Simulation summary

L12 Pd3Sn in Pm-3m, Ca substituting for Sn, 1 in 8
functional: r2SCAN
calculated E_gap (HOMO-LUMO): 0.000 eV

MgAg2TiSe4 in I-4, neutral titanium antisite on the magnesium site, simulation box of 32 atoms
functional: PBE0
calculated E_gap (HOMO-LUMO): 1.575 eV
total spin magnetic moment of the cell: 2 Bohr magnetons
largest local magnetic moment (spin contribution): 1.530 Bohr magnetons

W2MoSe2Te4 in P-6m2, neutral selenium vacancy, simulation box of 36 atoms
functional: HSE06
remark: doubtful: the moment doesn't fit the electron count, so bands are partly filled on this k-mesh
calculated E_gap (HOMO-LUMO): 0.000 eV
total spin magnetic moment of the cell: 1 Bohr magnetons
largest local magnetic moment (spin contribution): 0.457 Bohr magnetons

Ba3NiO4 in R-3c, substitutional iridium impurity at the nickel site, 1/4 substitution
functional: HSE06
calculated E_gap (HOMO-LUMO): 1.163 eV
total spin magnetic moment of the cell: 7 Bohr magnetons
largest local magnetic moment (spin contribution): 1.481 Bohr magnetons

In2BiSbTe4 in P2/m, neutral antimony vacancy, simulation box of 32 atoms
functional: PBEsol+D3(BJ)
calculated E_gap (HOMO-LUMO): 0.000 eV

zinc-blende SiGe in F-43m, Au substituting for Si, 12.5% Au
functional: TASK
calculated E_gap (HOMO-LUMO): 0.000 eV

SnBiSe in P3m1, Pb substituting for Bi (next to 3 Bi and 3 Se), 1 in 8
functional: HSE06
calculated E_gap (HOMO-LUMO): 0.000 eV

Y4Zr3O12 in P-1, substitutional phosphorus impurity at the oxygen site (site 1 of 6), 1/24 substitution
functional: revPBE0
calculated E_gap (HOMO-LUMO): 2.478 eV
total spin magnetic moment of the cell: 1 Bohr magnetons
largest local magnetic moment (spin contribution): 0.445 Bohr magnetons